Calculated properties

Crystal; System; Theory; Remark; ¹⁷O C_Q [MHz]; η (EFG)
amorphous InGaZnO4 of low density (5.24 g/cm³); "O atom (bonded to 1 In, 2 Ga and 1 Zn; to 2 Ga and 1 Zn without the defect; 3.46 Å from the defect) at interstitial H (charge -1; as a hydroxyl; nearest metals Ga at 2.5 Å, In at 2.8 Å, Zn at 3.1 Å, Ga at 3.2 Å and Zn at 5.4 Å)"; DFT-r2SCAN; "such values missed their lab check; a learned potential made the glass; it may ionize in a larger cell; metals trap two of the electrons, and in HSE06 such forms are almost never as stable as charge +1; includes a lasting rearrangement of the glass"; -3.98; 0.55